{"compound": "intermetallic V5Mo4Rh(101) surface", "space_group": "P4/mmm, no. 123", "system": "t_film = 11.9 Å", "method": "r2SCAN meta-GGA", "average DOS within approximately ±0.2 eV of the Fermi level [states/eV per atom]": 0.920}
{"compound": "WN2", "space_group": "P6422", "system": "(10-11) surface, 7.9 Å film", "method": "HSE06 hybrid DFT", "VBM depth below vacuum [eV]": 6.09}
{"compound": "ordered In0.5Al0.5As0.625Sb0.375", "space_group": "Cm, no. 8", "method": "PET-OMAD-S (machine-learned potential)", "formation energy from the elements [eV per atom]": -0.20}
{"compound": "ScAuOSe", "space_group": "P21, no. 4", "system": "neutral Sc vacancy defect (v(Sc)) (site 2 of 2), simulation box of 32 atoms", "method": "r2SCAN meta-GGA", "remark": "doubtful", "net spin magnetic moment per cell [μ_B]": 0.333, "maximum local spin moment [μ_B]": 0.078}
{"compound": "CaAg", "space_group": "Pm-3m", "method": "MS-B86bl", "average DOS within approximately ±0.4 eV of the Fermi level [states/eV per atom]": 0.651}
{"compound": "lead hafnium oxide", "space_group": "R-3c, no. 167", "method": "DFT (PBEsol)", "absorption edge at α = 10 μm⁻¹ [eV]": 3.149, "power reflection coefficient at 589 nm [%]": 21.37, "index of refraction n for 589 nm light": 2.719, "imaginary part of the refractive index at 589 nm": 0.000, "index of refraction n for 193 nm light": 2.306, "imaginary part of the refractive index at 193 nm": 1.992}
{"compound": "TaPd3", "space_group": "Pmmn", "system": "(100) surface, 11.3 Å film", "method": "DFT-LDA", "vacuum work function [eV]": 5.17}
{"compound": "hafnium titanium chromium silicide HfTiCrSi2", "space_group": "Cmmm, no. 65", "method": "SevenNet-0 (machine-learned potential)", "remark": "doubtful: it relaxed to a cell whose proportions differ from the given one's by over 8%", "Hill-averaged shear modulus GH [GPa]": 60.57, "modulus of elasticity (Hill average) [GPa]": 162.0, "highest Gamma-point phonon wavenumber of the calculated cell [1/cm]": 519.6, "excess enthalpy over a mechanical mixture of P4/mbm Hf2CrSi2 and P4/mbm Ti2CrSi2 [meV atom⁻¹]": 0.159, "ν (Hill average)": 0.337, "vL (polycrystal) [km/s]": 5.806}
{"compound": "AgNCO", "space_group": "P21/m, no. 11", "system": "H dopant on an O site (H(O)), 1/8 substitution", "method": "DFT-LDA", "calculated widest band gap in the vicinity of the Fermi level [eV]": 1.456, "calculated energy gap between occupied and unoccupied states [eV]": 0.000}
{"compound": "Ta2PtAl3", "space_group": "R-3m", "system": "neutral N interstitial, 24-atom cell, from the pure elements", "method": "vdW-DF3-opt1", "defect formation enthalpy ΔHf [eV]": 0.11}
{"compound": "ordered In0.75Ga0.25S", "space_group": "Cm, no. 8", "method": "HSE06+D3(BJ)", "calculated band gap [eV]": 1.75}
{"compound": "CuAlSe2", "space_group": "R3m", "system": "(11-20) surface, 9.9 Å film", "method": "DFT-LDA", "calculated band gap [eV]": 0.41, "observed": "bulk CuAlSe2 (phase not stated): band gap 2.65 eV (110 K, direct, A transition, phase-shift-difference spectroscopy)"}